First-principles data

Calculations on a complex of a Ca substitutional on Hf and a Sn substitutional on Hf in baddeleyite-type hafnium oxide (charge -2, atom: O with 1 Sn at 1.97 Å, 1 Hf at 2.04 Å and 1 Ca at 2.23 Å, 2.0 Å from the defect) with PBEsol ΔSCF on r²SCAN geometries (remark: such values missed their lab check) yield a core-level O 1s binding-energy shift (relative to the same site in the perfect crystal) of -0.85 eV and a core-level O 1s binding-energy shift (relative to the mean over O's sites in the perfect crystal) of -1.09 eV.